Calculated properties

## Ca2RhGa3 [R-3m]
r2SCAN meta-GGA results
Ca 3d PDOS at EF (states/eV/Ca atom): 0.28
Rh 4d PDOS at EF (states/eV/Rh atom): 0.51
Ga 4s PDOS at EF (states/eV/Ga atom): 0.039
Ga 4p PDOS at EF (states/eV/Ga atom): 0.35

## orthorhombic In5PdSc6 [Cmmm]
r2SCAN meta-GGA results
Sc 3d PDOS at EF (states/eV/Sc atom): 0.98
Pd 4d PDOS at EF (states/eV/Pd atom): 0.41
In 5s PDOS at EF (states/eV/In atom): 0.021
In 5p PDOS at EF (states/eV/In atom): 0.27

## orthorhombic Sn3GaLa4 [Pmm2]
r2SCAN meta-GGA results
La 5d PDOS at EF (states/eV/La atom): 0.70
La 4f PDOS at EF (states/eV/La atom): 0.055
Ga 4s PDOS at EF (states/eV/Ga atom): 0.010
Ga 4p PDOS at EF (states/eV/Ga atom): 0.19
Sn 5s PDOS at EF (states/eV/Sn atom): 0.009
Sn 5p PDOS at EF (states/eV/Sn atom): 0.20

## Ba2Au5Si2 [P4/mmm]
r2SCAN meta-GGA results
Ba 5d PDOS at EF (states/eV/Ba atom): 0.47
Au 5d PDOS at EF (states/eV/Au atom): 0.036
Si 3p PDOS at EF (states/eV/Si atom): 0.27

## trigonal Ga2Au2ScY [P-3m1]
r2SCAN meta-GGA results
Y 4d PDOS at EF (states/eV/Y atom): 0.59
Sc 3d PDOS at EF (states/eV/Sc atom): 0.48
Au 5d PDOS at EF (states/eV/Au atom): 0.074
Ga 4s PDOS at EF (states/eV/Ga atom): 0.009
Ga 4p PDOS at EF (states/eV/Ga atom): 0.30

## tetragonal Ru3FeTa4 [I4/mmm]
r2SCAN meta-GGA results
Ta 5d PDOS at EF (states/eV/Ta atom): 0.70
Fe 3d PDOS at EF (states/eV/Fe atom): 0.27
Ru 4d PDOS at EF (states/eV/Ru atom): 0.60

## orthorhombic ZnRhHo [Pnma]
r2SCAN meta-GGA results
Ho 5d PDOS at EF (states/eV/Ho atom): 0.54
Rh 4d PDOS at EF (states/eV/Rh atom): 0.29
Zn 3d PDOS at EF (states/eV/Zn atom): 0.008

## cubic Zn2MgCe [Fm-3m]
r2SCAN meta-GGA results
Ce 5d PDOS at EF (states/eV/Ce atom): 0.75
Ce 4f PDOS at EF (states/eV/Ce atom): 1.30
Zn 3d PDOS at EF (states/eV/Zn atom): 0.008

## tetragonal IrNiCr2 [P4/mmm]
r2SCAN meta-GGA results
Cr 3d PDOS at EF (states/eV/Cr atom): 0.70
Ni 3d PDOS at EF (states/eV/Ni atom): 0.38
Ir 5d PDOS at EF (states/eV/Ir atom): 0.60

## Ba2Co4Ge3As [Amm2]
r2SCAN meta-GGA results
Ba 5d PDOS at EF (states/eV/Ba atom): 0.19
Co 3d PDOS at EF (states/eV/Co atom): 0.31
Ge 4s PDOS at EF (states/eV/Ge atom): 0.019
Ge 4p PDOS at EF (states/eV/Ge atom): 0.20
As 4s PDOS at EF (states/eV/As atom): 0.017
As 4p PDOS at EF (states/eV/As atom): 0.19

## cubic GaPdLi2 [F-43m]
r2SCAN meta-GGA results
Pd 4d PDOS at EF (states/eV/Pd atom): 0.25
Ga 4s PDOS at EF (states/eV/Ga atom): 0.066
Ga 4p PDOS at EF (states/eV/Ga atom): 0.82

## monoclinic ZnOsTh2 [P2_1/m]
r2SCAN meta-GGA results
Th 6d PDOS at EF (states/eV/Th atom): 0.70
Th 5f PDOS at EF (states/eV/Th atom): 0.20
Os 5d PDOS at EF (states/eV/Os atom): 0.28
Zn 3d PDOS at EF (states/eV/Zn atom): 0.011

## Ti5Rh4Zn [P4/mmm]
r2SCAN meta-GGA results
Ti 3d PDOS at EF (states/eV/Ti atom): 1.32
Rh 4d PDOS at EF (states/eV/Rh atom): 0.74
Zn 3d PDOS at EF (states/eV/Zn atom): 0.019

## orthorhombic Pd2Hf3Si3 [Cmcm]
r2SCAN meta-GGA results
Hf 5d PDOS at EF (states/eV/Hf atom): 0.59
Pd 4d PDOS at EF (states/eV/Pd atom): 0.16
Si 3p PDOS at EF (states/eV/Si atom): 0.14

## orthorhombic Sr6Ge5N2 [Pmmn]
r2SCAN meta-GGA results
Sr 4d PDOS at EF (states/eV/Sr atom): 0.10
Ge 4s PDOS at EF (states/eV/Ge atom): 0.002
Ge 4p PDOS at EF (states/eV/Ge atom): 0.14
N 2p PDOS at EF (states/eV/N atom): 0.052

## orthorhombic MnLaSrO4 [Cmcm]
r2SCAN+U results
Sr 4d PDOS at EF (states/eV/Sr atom): 0.012
La 5d PDOS at EF (states/eV/La atom): 0.015
La 4f PDOS at EF (states/eV/La atom): 0.007
Mn 3d PDOS at EF (states/eV/Mn atom): 0.42
O 2p PDOS at EF (states/eV/O atom): 0.12

## tetragonal AuRhBaSb2 [P4/nmm]
r2SCAN+rVV10 results
Ba 5d PDOS at EF (states/eV/Ba atom): 0.29
Rh 4d PDOS at EF (states/eV/Rh atom): 0.50
Au 5d PDOS at EF (states/eV/Au atom): 0.10
Sb 5s PDOS at EF (states/eV/Sb atom): 0.047
Sb 5p PDOS at EF (states/eV/Sb atom): 0.42

## tetragonal Ga3MgSr [I-4m2]
r2SCAN meta-GGA results
Sr 4d PDOS at EF (states/eV/Sr atom): 0.30
Ga 4s PDOS at EF (states/eV/Ga atom): 0.029
Ga 4p PDOS at EF (states/eV/Ga atom): 0.26

## hexagonal Y4SiN3 [P6_3/mmc]
r2SCAN meta-GGA results
Y 4d PDOS at EF (states/eV/Y atom): 0.20
Si 3p PDOS at EF (states/eV/Si atom): 0.24
N 2p PDOS at EF (states/eV/N atom): 0.012

## cubic Rh4LaBa [F-43m]
r2SCAN meta-GGA results
Ba 5d PDOS at EF (states/eV/Ba atom): 0.21
La 5d PDOS at EF (states/eV/La atom): 0.24
La 4f PDOS at EF (states/eV/La atom): 0.046
Rh 4d PDOS at EF (states/eV/Rh atom): 0.91

## tetragonal In2Zn [I4/mcm]
r2SCAN meta-GGA results
Zn 3d PDOS at EF (states/eV/Zn atom): 0.010
In 5s PDOS at EF (states/eV/In atom): 0.13
In 5p PDOS at EF (states/eV/In atom): 0.33

## orthorhombic AgGe3Te4 [Imm2]
r2SCAN+rVV10 results
Ag 4d PDOS at EF (states/eV/Ag atom): 0.21
Ge 4s PDOS at EF (states/eV/Ge atom): 0.13
Ge 4p PDOS at EF (states/eV/Ge atom): 0.14
Te 5s PDOS at EF (states/eV/Te atom): 0.014
Te 5p PDOS at EF (states/eV/Te atom): 0.47

## tetragonal AlY2CaN [P4/mmm]
r2SCAN meta-GGA results
Ca 3d PDOS at EF (states/eV/Ca atom): 0.081
Y 4d PDOS at EF (states/eV/Y atom): 0.16
Al 3p PDOS at EF (states/eV/Al atom): 0.11
N 2p PDOS at EF (states/eV/N atom): 0.003

## triclinic AuAsTe [P-1]
r2SCAN+rVV10 results
Au 5d PDOS at EF (states/eV/Au atom): 0.17
As 4s PDOS at EF (states/eV/As atom): 0.057
As 4p PDOS at EF (states/eV/As atom): 0.27
Te 5s PDOS at EF (states/eV/Te atom): 0.012
Te 5p PDOS at EF (states/eV/Te atom): 0.42